First-principles data

Q: What does DFT (r2SCAN) give for an O atom (bonded to 2 In, 1 Ga and 1 Zn; 3.14 Å from the defect) at an O vacancy (charge 0; the missing O was bonded to 1 In and 2 Ga; nearest metals Ga at 1.6 Å, Ga at 1.8 Å, In at 2.3 Å, Zn at 2.9 Å and Zn at 3.0 Å) in amorphous InGaZnO<sub>4</sub> (remark: such values missed their lab check; a learned potential made the glass)?
A: The ¹⁷O quadrupolar coupling constant C_Q is -1.23 MHz and the EFG tensor asymmetry is 0.43.

Task: estimate the r2SCAN+rVV10 result for a free-standing Hf<sub>0.5</sub>Zr<sub>0.5</sub>O<sub>2</sub> slab (parent phase: polar orthorhombic Pca21, orientation: (001), cation layers: 12) (polar axis c, Hf and Zr in alternate planes, with 1 × (OH⁻ added on the positive face and H⁺ added on the negative face) per 26 Å² cell) (remark: not checked against measurements; sensitive to the arrangement of H; the k-mesh can miss a band edge).
Answer: ionization potential (IP) on the positive-polarization side 6.95 eV, ionisation energy at the polarisation's negative face 6.33 eV, E<sub>vac</sub> − E<sub>CBM</sub> at the positive polar face 2.92 eV, electron affinity χ of the negatively poled surface 2.30 eV and calculated electronic band gap (counting any surface states) 4.02 eV

Task: estimate the LAK on r2SCAN geometries result for an O atom (bonded to 4 In; 2.81 Å from the defect) at an O vacancy holding one H (charge -1; as H on metal; the missing O was bonded to 3 In; nearest metals In at 2.1 Å, In at 2.2 Å, In at 2.4 Å, Ga at 2.9 Å and In at 3.5 Å) in amorphous In-Ga-Zn-O (In:Ga:Zn = 10:1:1) (remark: such values missed their lab check; a learned potential made the glass; it may ionize in a larger cell; metals trap two of the electrons, and in HSE06 such forms are almost never as stable as charge +1; includes a lasting rearrangement of the glass).
Answer: ¹⁷O quadrupolar coupling constant C_Q -2.00 MHz

Task: estimate the optB88-vdW//rev-vdW-DF2 result for the MoSi<sub>2</sub>(110) surface step Mo(OH)Cl<sub>4</sub>(a) → MoOCl<sub>4</sub>(a) + H(a) (tetragonal phase, Mo/Si-terminated) (remark: the same calculation in rev-vdW-DF2 missed its lab check).
Answer: E<sub>TS</sub> − E<sub>IS</sub>, with the adsorbed reactant as initial state 1.38 eV

Q: What does hybrid DFT (HSE06) give for a gallium dangling bond back-bonded to three nitrogen atoms near the interface of SiO<sub>2</sub> with the (1-100) surface of GaN (0.7 Å into the GaN from interface 1, total charge 0, reaction: Ga• + H2 → Ga-H + H) (remark: one path at one site in one model; a doubtful saddle; no saddle lies above both ends; not checked against measurements)?
A: The E<sub>a</sub>,fwd is 0.97 eV.

Q: What does DFT (r2SCAN) give for wurtzite AlN with Ca on 25% of the cation sites and Hf on 25% of the cation sites (stress-free, one quasi-random Al24Ca12Hf12N48 cell, single domain) (remark: not checked against measurements)?
A: The e33 is 2.38 C/m2, the e31 is -0.61 C/m2, the e15 is -0.27 C/m2 and the clamped-film piezoelectric coefficient e<sub>31</sub>,f is -2.26 C/m2.

Q: What does r2SCAN+rVV10 give for monoclinic (P21/c) Hf0.5Zr0.5O2 with Fe on 6.25% of the cation sites and compensating vacancies on 1.56% of the O sites (stress-free, one quasi-random Hf15Zr15Fe2O63 cell) (remark: not checked against measurements)?
A: The total energy difference with respect to the polar Pca2_1 polymorph is -41.4 meV per formula unit.

Q: What does HSE06-D3(BJ)//r2SCAN+rVV10 give for the reaction Y* + 3 Hacac(g) → Y vacancy holding 3 H + Y(acac)3(g) at a top Y atom (originally bonded to 5 O) on bare (111) facet of bixbyite-structured Y<sub>2</sub>O<sub>3</sub> (1.94 nm² cell) (remark: r2SCAN+rVV10 missed its lab check on which materials etch)?
A: The ΔE<sub>overall</sub> per atom removed is -1.53 eV.

Q: What does HSE06 on r2SCAN+rVV10 geometries give for layered hexagonal (held flat) GaN with Si on 18.8% of the cation sites and compensating vacancies on 6.25% of the cation sites (stress-free, one quasi-random Ga36Si9N48 cell) (remark: not checked against measurements)?
A: The ΔE<sub>VBM</sub> with respect to the wurtzite phase (aligned at anion sites) is 0.10 eV and the ΔE<sub>c</sub> relative to wurtzite (anion-aligned) is -0.06 eV.

Task: estimate the ωB97M(2)//PBE0-D3(BJ) result for the gas-phase reaction TeHCl → Te + HCl (remark: not checked against measurements; the products need a change of spin).
Answer: ΔH‡_298K for a single step 166.1 kJ mol⁻¹

Task: estimate the r2SCAN ΔSCF on r2SCAN+rVV10 geometries result for a surface O atom (bonded to H and 3 Zr; donating an H bond to O; 1.3 Å below the adsorbate-free surface's top heavy atom) beside reacted tBuCOOH (split into C5H9O2 (on Zr) and H (on O)) on hydroxylated monoclinic ZrO2(-111), with 4.5 bridging OH per nm² (coverage 0.75 per nm²) (remark: its lab check passed, but had no case like this; other products may be lower).
Answer: O 1s BE (vs. E<sub>vac</sub> of the adsorbate-free surface, one-point calibration to experiment) 536.14 eV, O 1s chemical shift referenced to the substrate's own O 1s line 1.48 eV, ΔBE_initial(O 1s) vs. substrate peak 0.60 eV and O 1s XPS shift due to final-state effects, measured from the substrate's own peak 0.88 eV

Task: estimate the PBEsol on HSE06 geometries result for N on O's site next to a vacancy of O in wurtzite ZnO in P63mc (charge 0, spin 1/2, about Cs symmetry, nucleus: O with 4 Zn at 1.94 to 1.99 Å, 1.94 Å from the atom with the most spin, mean of 2 alike, the lower in isotropic coupling's size of 2 such) (remark: this charge is never the stable one).
Answer: isotropic ¹⁷O hyperfine constant A<sub>iso</sub> -13.5 MHz, ¹⁷O dipolar hyperfine coupling T (A∥ = a<sub>iso</sub> + 2T) -3.15 MHz, e²qQ/h for ¹⁷O -0.94 MHz and site spin magnetisation (Voronoi-cell integration) 0.022 electrons

Q: What does r2SCAN-D4//ωB97X-D3(BJ) give for the gas-phase ion-pair formation e⁻ + Pt(MeCp)Me2 → Pt(MeCp)Me⁺ + CH3⁻ + e⁻ (remark: not checked against measurements)?
A: The reaction threshold energy from thermochemistry at 0 K is 9.33 eV.

Q: What does PBEsol + non-self-consistent spin-orbit coupling on rescaled r2SCAN geometries give for a freestanding 0.69-nm-thick (100)-oriented thin film of ZrN in Fm-3m, no. 225 (3 atomic layers, 300 K, current along [011]) (remark: not checked against measurements)?
A: The Sharvin conductance per unit width is 8.77 G₀/nm, the ballistic conductance per unit area is 0.995 ×10¹⁵ S/m², the ballistic conductance per unit area relative to bulk is 0.873 and the ratio of electrical conductivity to that of the bulk for a common constant relaxation time is 0.772.

Task: estimate the CCSD(T)//ωB97X-D3(BJ) result for the gas-phase dissociative ionization e⁻ + c-C3F6 → C3F5⁺ (SMILES F[C]1C(F)(F)C1(F)F) (rearranged) + F + 2 e⁻ (parent molecule: hexafluorocyclopropane).
Answer: reaction threshold energy from thermochemistry at 0 K 11.64 eV

Q: What does B3LYP-D4/C-PCM give for the first transition state in the aqueous cleavage of the Si-O bond of Si(OH)2-O in the ring Si(OH)2O(Si(OH)2O)2 (a cluster model of strained SiO2) by water (3 further explicit waters, in pure water, associative path; at this point: Si-O forms and 2 H transfers)?
A: The silicon–oxygen separation along the bond to the leaving group is 1.693 Å, the imaginary frequency magnitude is 577 cm-1, the r(Si–O, forming) is 1.814 Å and the angle of the bond being formed to the leaving-group bond is 89 °.

Task: estimate the r2SCAN with semicore states result for an O atom (bonded to 1 Ga and 2 Zn at 1.78 to 1.96 Å) in amorphous In-Ga-Zn-O (In:Ga:Zn = 2:1:2) (defect-free, quenched sample 2) (remark: such values missed their lab check; a learned potential made the glass).
Answer: ¹⁷O quadrupolar coupling constant C_Q 5.28 MHz

Task: estimate the DFT (r2SCAN) result for monoclinic (P21/c) HfO2 with Mo on 6.25% of the cation sites and compensating vacancies on 3.12% of the cation sites (stress-free, one quasi-random Hf29Mo2O64 cell) (remark: not checked against measurements).
Answer: average ion-clamped dielectric constant ε<sub>∞</sub> 4.75

Q: What does RPBE on r2SCAN+rVV10 geometries give for Al/h-BN free-standing monolayer with a pentagon-heptagon grain boundary, tilt angle 21.8°, homoelemental N-N bonds (one Al atom) (remark: not checked against measurements; the highest hop lies on one face, not in the crossing)?
A: The out-of-plane migration barrier through the layer, starting at the deepest site is 2.43 eV.

Task: estimate the RPBE//rev-vdW-DF2 result for the reaction 1/2 Ni2Si(s) + SiH2Cl2(g) → NiSi(s) + 1/2 SiCl4(g) + H2(g) (remark: not checked against measurements).
Answer: ΔE<sub>rxn</sub> (electronic) -0.11 eV, reaction Gibbs energy at 200 °C with all gaseous species at partial pressures of 1 bar -0.28 eV, reaction Gibbs energy at 300 °C with all gaseous species at partial pressures of 1 bar -0.31 eV and reaction Gibbs energy at 400 °C with all gaseous species at partial pressures of 1 bar -0.34 eV

Q: What does HSE06-D3(BJ)//r2SCAN+rVV10 give for the reaction O-H* + Ti(NMe2)4 → O-Ti(NMe2)3* + HNMe2 (Ti(NMe2)4 = tetrakis(dimethylamido)titanium) on amorphous HfO2 with 6.7 OH per nm² (1.19 nm² cell) (remark: not checked against measurements; one patch of a glass that a learned potential made; other bonds change too)?
A: The reaction energy to the adsorbed products, relative to the separated reactants is -2.58 eV, the overall reaction energy, separated reactants to separated products is -1.83 eV and the E<sub>des</sub> of the gaseous product is 0.75 eV.

Q: What does DD-RSH-CAM give for Al on W's site in 2H-WS2 in P63/mmc (remark: a lower state may be missing; this method missed its lab check on levels)?
A: The zero-phonon line for electron capture in charge state 0 is 1.27 eV, the lattice relaxation energy for electron capture by the 0 charge state is 0.05 eV, the emission peak energy for radiative electron capture in charge state 0 is 1.22 eV and the emission FWHM at 300 K for electron capture in charge state 0 is 0.13 eV.

Q: What does HSE06 ΔSCF give for a C atom (bonded to 4 Si at 1.75 to 1.93 Å; 1.7 Å from the defect's centre; 2.3 Å into the 4H-SiC from the interface) at a Si dangling bond (backed by three C) (charge +1; 1.1 Å into the 4H-SiC from the interface) in a stack of SiO<sub>2</sub>/4H-SiC(11-20) (remark: atoms' shifts narrowly missed their lab check; one small model of the interface)?
A: The C 1s XPS peak shift toward higher binding energy relative to the mean line inside defect-free 4H-SiC is 0.98 eV.

Q: What does HSE06 (partly with r2SCAN force constants) + T-matrix and Boltzmann transport give for an interstitial F atom in GaAs (charge -1, no free-carrier scattering, 1e20 defects/cm³) (remark: the same calculation in r2SCAN missed its lab check on dopants that give free carriers; the defect's scattering is probably a little low)?
A: The lattice thermal conductivity (LTC) at T = 200 K is 35.2 W/mK, the lattice thermal conductivity (LTC) at T = 400 K is 20.6 W/mK and the lattice thermal conductivity (LTC) at T = 600 K is 14.5 W/mK.